Computed values

Within rev-vdW-DF2//r2SCAN+rVV10, the etch step (*Si)SiF3 + Br(g) → *Si• + SiBrF3(g) (Br• breaking the last Si-Si back bond; once the site has reacted with 2 F2) on Si(110), with one F on each top Si atom (1.25 nm² cell) (remark: r2SCAN+rVV10 missed its lab check on barriers; a lower path may exist; semilocal DFT tends to lower or remove radicals' barriers; without the halogen atom's spin-orbit coupling) is found to have a transition-state energy relative to the separated reactants of 0.14 eV.